According to PBEsol, a (114)-oriented TiNbRu2 surface in No. 123 has a workfunction of 3.99 eV.
At the r2SCAN+rVV10 level, a (111)-oriented LaY2C4 surface in No. 12 shows a workfunction of 2.59 eV.